amorphous InGaZnO4 of low density (4.75 g/cm³), O atom (bonded to 1 In and 2 Zn; 3.21 Å from the defect) at an O vacancy (charge 0; the missing O was bonded to 3 In; nearest metals In at 1.9 Å, In at 2.0 Å, In at 3.0 Å, Zn at 3.3 Å and In at 3.6 Å) | DFT (r2SCAN) (remark: such values missed their lab check; a learned potential made the glass) | nuclear quadrupole coupling constant C_Q of ¹⁷O: 5.96 MHz | quadrupole asymmetry parameter η: 0.20